diamond cubic Si, substitutional Mo (MoSi)
functional: HSE06 hybrid DFT
closest molybdenum–silicon distance, charge state 0: 2.42 Å
displacement of Mo from the lattice site in charge state 0: 0.16 Å
closest molybdenum–silicon distance, charge state -1: 2.37 Å
displacement of Mo from the lattice site in charge state -1: 0.11 Å

FeSi-type RuSi, Mo in an interstitial position (Mo_{i})
functional: DD-RSH-CAM
closest molybdenum–silicon distance, charge state +3: 2.26 Å
closest molybdenum–silicon distance, charge state +2: 2.26 Å